formula	space group	case	functional	remark	result
gaseous CF3O	-	name: trifluoromethoxy radical	ωB97X-D3(BJ)	-	unpaired spin population on carbon from Hirshfeld analysis 0.04; unpaired spin population on oxygen from Hirshfeld analysis 0.88
gas-phase reaction Al(vinyl)Cl2 → AlHCl2 + C2H2	-	-	r2SCAN-D4//PBE0-D3(BJ)	not checked against measurements; the saddle lies below the separated products	ΔH‡_298K for a single step 197.4 kJ/mol
O-site N dopant in low-density a-InGaZnO4 (5.24 g/cc)	-	at an O site originally bonded to Ga at 1.86 Å, Ga at 1.88 Å, Zn at 2.04 Å	DD-PBE0	a learned potential made the glass; not checked against measurements, and a related check on crystals missed; one site in one model	ΔE for filling V_O with ½N2 (q = 0 → -1, EF = E_CBM, negative if favorable) -0.86 eV; ΔE for filling V_O with ½N2 (q = +2 → -1, EF = E_CBM, negative if favorable) -1.42 eV
bare Ru(0001) slab	-	reaction [CH3S]* + Ru(EtCp)2 → EtCp* + [CH3S]Ru(EtCp) (Ru(EtCp)2 = bis(ethylcyclopentadienyl)ruthenium) at a full inhibitor layer of methanethiol (bound by MeSH → CH3S* + ½ H2; 6.3 per nm²), less one molecule per cell,, 1.57 nm² cell	rev-vdW-DF2//r2SCAN+rVV10	not checked against measurements	ΔE_rxn (separated reactants → separated products) 3.73 eV
(100)-oriented 180° domain wall in tetragonal PbTiO3	-	at -2% biaxial strain across the polar axis	DFT-PBEsol	not checked against measurements	DW energy 318.3 mJ/m²; activation energy per unit area for moving the entire domain wall one step 505.1 mJ/m²; domain-to-domain polarization change, ΔP 240.1 μC cm⁻²
amorphous 1:3:2 indium-gallium-zinc oxide	-	O atom (bonded to 2 Ga and 1 Zn; 2.88 Å from the defect) at interstitial H (charge -1; as H on metal; nearest metals Zn at 1.6 Å, In at 2.1 Å, Ga at 2.4 Å, Ga at 3.1 Å and Ga at 3.2 Å)	HSE06 on r2SCAN geometries	such values missed their lab check; a learned potential made the glass; usually not the lowest form at this charge; includes a lasting rearrangement of the glass	¹⁷O quadrupole coupling constant (C_Q) 5.43 MHz
SrCu2Ga	R-3m	r2SCAN structure	PBEsol + Boltzmann transport with a constant relaxation time	the same calculation in r2SCAN missed its lab check on Hall coefficients for a constant mean free path; the mean Hall coefficient's sign depends on the scattering that is assumed; so anisotropic that a polycrystal's value can lie far from the mean	295 K ordinary Hall coeff. (low field, B along a, − for electrons, + for holes) 0.175 ×10⁻¹⁰ m³/C; low-field ordinary Hall coefficient RH at 295 K for B ∥ c 1.38 ×10⁻¹⁰ m³/C; ordinary Hall effect (OHE) coefficient averaged over orientations at 295 K (weak field, negative for electrons) 0.578 ×10⁻¹⁰ m³/C
bare Ta(110)	-	ordered monolayer of the phosphonic acid C6H7O3P (R-PO(OH)2 → RPO3H* + ½ H2, R = phenyl)	BEEF-vdW on rev-vdW-DF2 geometries	this kind of calculation missed its lab check; at one density or more, a proton has passed between the heads, so the equation gives their average form	grafting density giving the lowest per-molecule energy (of 3.72, 4.35 and 5.21) 4.35 molecules/nm²
(111)-oriented CoSi2 with a bare surface ending in the atomic planes Si, Co, Si	-	N atom (bonded to H and 2 C, and to Si of the surface) of intact adsorbed HNEt2, coverage 0.91 per nm²	RPBE ΔSCF on r2SCAN+rVV10 geometries	not checked against measurements	core-level N 1s binding-energy shift (relative to N bonded to H and 2 C in gaseous HNEt2, after adding the adsorbate-free surface's work function) 1.16 eV
aqueous cleavage of the Si-C bond of Si(OH)3-CH2Cl (a cluster model of a low-k film, as made or after a plasma) by HF2⁻	-	3 further explicit waters, etchant at 1 mol/L, associative path	r2SCAN-D4/SMD//B3LYP-D4	this method missed its lab check; the change with temperature is unreliable	log10 of the Eyring rate constant per bond (s⁻¹) at 80 °C and 1 M etchant -5.7
[Bi(H2PO4)(H2O)7]2+ (solvent: water)	-	square antiprismatic, singlet, ligand bound by 1 phosphoryl O, protonated at phosphoryl O ×2; ligand, in any protonation state: phosphate	ωB97M-V/SMD//B3LYP-D4 with no outer waters	-	Bi charge in Knizia's intrinsic atomic orbital scheme 1.83 e; sum of IAO partial charges over the atoms of the H2PO4 ligand -0.66 e; average IAO charge per water ligand 0.12 e; partial charge on the most positive H atom from intrinsic atomic orbital analysis 0.441 e
amorphous 5:1:3 indium-gallium-zinc oxide	-	nearest metal to an H on metal at an O vacancy holding one H (charge +1)	r2SCAN ΔSCF	not checked against measurements; a learned potential made the glass	Ga 2p ΔBE spread (1σ over the 4 selected sites that are Ga) 0.25 eV
m-hafnium oxide	-	O vacancy defect (Vac_O), on the O site with 3 Hf neighbours at a mean 2.08 Å, net spin 0 μB at charge +2 and 1 μB at charge +1	DFT-HSE06	-	trap level Et − Ev (2+/+) 3.65 eV; trap depth Ec − Et (2+/+) 2.07 eV
Fe–Co pair (neutral atoms, isolated)	-	lowest electronic state found, spin-unrestricted	scalar-relativistic r2SCAN	-	Nα − Nβ at R = 0.6 Å 5; Nα − Nβ at R = 0.7 Å 3; Nα − Nβ at R = 0.9 Å 1; Nα − Nβ at R = 1 Å 1; Nα − Nβ at R = 1.1 Å 1; Nα − Nβ at R = 1.2 Å 1
methyl-functionalized amorphous SiO2 (model of SiOCH) with 2.8 Si-CH3/nm² and 1.4 OH/nm²	-	reaction Ru(tmm)(CO)3 → Ru(tmm)(CO)2* + CO (Ru(tmm)(CO)3 = tricarbonyl(trimethylenemethane)ruthenium) at a full inhibitor layer of benzoic acid (bound by PhCOOH + OH* → C7H5O2* + H2O; 0.7 per nm²), 1.45 nm² cell, gas at 10 Pa	transition-state theory on ωB97M-V//r2SCAN+rVV10	not checked against measurements; one patch of a glass that a learned potential made; the slab may have a lower form; with estimated vibrations	log10 of the site-normalised net rate (s⁻¹) at 150 °C, parallel reactions not considered -12.0; log10 of the site-normalised net rate (s⁻¹) at 250 °C, parallel reactions not considered -9.8; log10 of the site-normalised net rate (s⁻¹) at 350 °C, parallel reactions not considered -8.3
a 5-atom Ni cluster on monolayer MoSe2	-	unreacted with the surface	DFT-PBEsol	the same calculation in r2SCAN+rVV10 missed its lab check; rests on an intact structure that is metastable against reacting with the surface	energy of the heaped or upright form less the flat-lying form 0.07 eV